Computed values

Within LDA, MnSeTe (space group P3m1) is found to have a density of states within about 0.2 eV of the Fermi level of 0.640 states/eV per atom, a mean Fermi velocity of 3.119 10⁵ m/s, a spin polarisation near the Fermi level of -3.02 % and a largest spin moment on one atom of 3.080 μB.

ScMo5 (space group C2/m, No. 12) was studied in r²SCAN, where its density of states within about 0.2 eV of the Fermi level equals 0.654 states/eV per atom.